Computed values

Formula	Symmetry	Case	Functional	Remark	ΔEf [eV/atom]	observed
Ir3RhP8	P1	-	DFT-r2SCAN	-	-0.81	-
HfVO4	I4_1md	-	DFT (LDA)	doubtful: it includes the strain energy of another functional's geometry	-3.23	-
IrCo5Ni4	P3m1	-	DFT (LDA)	doubtful: it includes the strain energy of another functional's geometry	0.07	-
CsKC2	Pnma	-	DFT-r2SCAN	-	0.08	-
Rh5CuAl6	Immm	-	DFT-HSE06	doubtful: it includes the strain energy of another functional's geometry	-1.15	-
CuInTeS	P1	-	DFT (LDA)	doubtful: it includes the strain energy of another functional's geometry	-0.38	-
HfTiPt9In	I4/mmm	-	DFT-r2SCAN	-	-0.88	-
Y2O2BrI	P4mm	two-dimensional crystal, layer count 1	MACE-MPA-0+D3(BJ) (machine-learned potential)	-	-3.07	-
La8CoPd3	R-3m	-	MACE-MPA-0 (machine-learned potential)	doubtful: it relaxed to a cell whose proportions differ from the given one's by over 8%	-0.39	-
CoAg2Cu	Pmm2	-	DFT-PBEsol	-	0.34	-
Y6Si2CI6	C2/m	-	rev-vdW-DF2	-	-1.32	-
Y3AsS2	Immm	-	DFT-HSE06	doubtful: it includes the strain energy of another functional's geometry	-2.11	-
InGaTe	P3m1	-	DFT-PBEsol	-	-0.15	-
Ba2CaUO6	P21/c	-	DFT-PBEsol	-	-3.19	Ba2CaUO6 (perovskite type): formation enthalpy -3295.8 kJ/mol (298.15 K, solution calorimetry)
Ni6Co3Cu2Al	Immm	-	DFT-PBEsol	-	-0.07	-
RbCdSbCl6	P312	-	DFT (LDA)	doubtful: it includes the strain energy of another functional's geometry	-1.36	-
Sc6ZnTe2	P-62m	-	PET-OMat-S (machine-learned potential)	-	-0.63	-
La8AuZn2	C2/m	-	PBEsol+D3(BJ)	doubtful: it includes the strain energy of another functional's geometry	-0.14	-
TiVS4	I41md	-	DFT-HSE06	doubtful: it includes the strain energy of another functional's geometry	-1.00	-
ScInGaAl2N5	C2221	-	PET-MAD-S 1.6 (machine-learned potential)	-	-1.13	-
MnCu2Ga	Fm-3m	-	SevenNet-l3i5 (machine-learned potential)	-	-0.07	-
Sr2SnS3	C2/c	-	LAK	doubtful: it includes the strain energy of another functional's geometry	-1.77	-
Pt4CuGa	C2/m	-	PET-MAD-S 1.6 (machine-learned potential)	-	-0.34	-
CsSnSb	P6_3mc	-	DFT-PBEsol	-	-0.35	-
Ba4Rh2AuZn	P-6m2	-	DFT-PBEsol	-	-0.31	-
La2Ru2Ir2As3P	C2	-	r2SCAN+SOC	-	-0.92	-
Sc4FeZn3	P4/mmm	-	DFT-r2SCAN	-	-0.29	-
Pd2Au2Ag3	C2/m	-	DFT-PBEsol	-	-0.09	-
Mg4ZnS3Se2	Cm	-	PET-OMAD-S (machine-learned potential)	-	-1.21	-
Sc3Pd2In3	P-62m	-	OFR2	doubtful: it includes the strain energy of another functional's geometry	-0.73	-
Ti6PdSb	Pm-3	-	PET-OMat-S (machine-learned potential)	-	-0.38	-
Be2SnSiSb3As	P1	-	PET-MAD-S 1.6 (machine-learned potential)	-	-0.04	-